Computed values

* zinc-blende aluminum arsenide [F-43m], Al-site Ti, charge +1, atom: Al with 4 As at 2.45 to 2.50 Å, 4.0 Å from the defect: r2SCAN meta-GGA ground-state q_Bader(Al) 1.99 e, change in Al Bader charge relative to the perfect crystal 0.00 e
* cubic Y2O3 [Ia-3], Al on Y's site next to Zr on Y's site, charge +1, on the Y site with 6 O at 2.28 Å and the Y site with 6 O at 2.25 to 2.33 Å, atom: Al with 4 O at 1.81 to 1.91 Å, part of the defect: r2SCAN meta-GGA ground-state q_Bader(Al) 2.47 e
* aluminum nitride [F-43m]: r2SCAN meta-GGA q_Bader(Al), 4-fold N-coordinated site 2.40 e, q_Bader(N), 4-fold Al-coordinated site -2.40 e
* TaN(001)/a-Al2O3/TaN(001) MIM structure, Al atom (bonded to 3 O at 1.75 to 1.79 Å and 1 N at 1.76 Å; 2.4 Å into the amorphous Al2O3 from the electrode's outer plane) in a stack: r2SCAN meta-GGA (remark: one small model of the interface; the stack has a lower, rebuilt form) Bader partial charge q of aluminum (ground state) 2.54 e, number of extra electrons on the core-ionised atom in bands within approximately 1 eV of the Fermi level 0.03
* rhombohedral perovskite lanthanum aluminate, Si–H defect pair (Si_Al–H_i), in the q = 0 charge state: r2SCAN meta-GGA Al Bader charge (one atom, 4.2 Å from the defect center) 2.52 e, La Bader charge (one atom, 5.1 Å from the defect center) 2.13 e
* bare Al(111), surface Al atom (bonded to 8 Al, and to W of the adsorbate; 0.2 Å below the adsorbate-free surface's top heavy atom) beside the adsorbed product of the step WF6 → WF5* + F*, coverage 0.91 per nm²: r2SCAN on r2SCAN+rVV10 geometries (remark: the product may have lower forms) ground-state partial charge on Al from Bader analysis 0.34 e, final-state Bader charge of Al, including the core-hole charge -1.61 e
* α-quartz germanium dioxide [P3_121], Al–Y defect pair (Al_Ge–Y_Ge), charge 0, atom: Al with 4 O at 1.70 to 1.87 Å, part of the defect: r2SCAN meta-GGA ground-state q_Bader(Al) 2.49 e
* TaN [P-62m], Al migration by the vacancy mechanism, on Ta's site, paired with a vacancy of Ta: r2SCAN meta-GGA Bader atomic charge of aluminum in the transition-state configuration 2.42 e, magnetic moment of Al at the transition state 0 Bohr magnetons, V_rel (saddle point) -1.9 Å^3, shortest Al-N interatomic distance at the saddle point 1.91 Å
* diamond-cubic germanium, Al–Sb defect pair (Al_Ge–Sb_Ge), at the measured lattice, charge 0, atom: Al with 3 Ge at 2.43 Å and 1 Sb at 2.63 Å, part of the defect: r2SCAN meta-GGA ground-state q_Bader(Al) 1.83 e
* sapphire (alumina), Ga–Si defect pair (Ga_Al–Si_Al), in the q = +1 charge state: r2SCAN meta-GGA average Bader charge of 2 Al atoms 4.0 Å from the defect center 2.52 e
* amorphous Al2O3 between Mo(110) electrodes, Al atom (bonded to 4 O at 1.83 to 2.01 Å and 2 Mo at 2.80 to 3.14 Å; 2.4 Å into the amorphous Al2O3 from the electrode's outer plane) in a stack: r2SCAN meta-GGA (remark: one small model of the interface; the stack has a lower, rebuilt form) Bader partial charge q of aluminum (ground state) 2.27 e, number of extra electrons on the core-ionised atom in bands within approximately 1 eV of the Fermi level 0.04